Calculated properties

[rev-vdW-DF2] NiInLi2F8 [Cmmm, orthorhombic]: net spin moment = 0.08 μB per atom
[HSE06+D3(BJ)] EuOBr [P4/nmm, tetragonal], uniaxial [001] strain of +1.6%: net spin moment = 2.00 μB per atom
[r²SCAN] SnAg4Eu [F-43m, cubic]: net spin moment = 1.16 μB per atom
[TPSS] MnTiO3-II (remark: not the ground state): net spin moment = 1.00 μB per atom
[optPBE-vdW] Pt7V [Fm-3m, cubic], under 2 GPa (remark: doubtful): net spin moment = 0.18 μB per atom
[SCAN+rVV10] rhombohedral V2O3, under 9 GPa: net spin moment = 0.80 μB per atom
[HSE03] Ru3Cu5Ni4 [P3m1, trigonal]: net spin moment = 0.65 μB per atom
[r²SCAN] rhombohedral FeBiO3: net spin moment = 0.00 μB per atom [experiment: FeBiO3 (perovskite): saturation moment per atom 0.01 μB (in a saturating field, 5 K, weak ferromagnetism of canted antiferromagnet, epitaxial film, SQUID magnetometry)]
[MVS] CuAl2O4 [Fd-3m]: net spin moment = 0.14 μB per atom
[r²SCAN] AlNiF6 [R-3, rhombohedral]: net spin moment = 0.38 μB per atom
[r²SCAN] D019 Co3W [P63/mmc, hexagonal], under biaxial strain of +1.2% in the (0001) plane: net spin moment = 0.43 μB per atom
[MGGAC] Ir4FeSr2Ge3 [P-4m2, tetragonal], under uniaxial strain of +1.5% in the [110] direction, other dimensions fixed: net spin moment = 0.36 μB per atom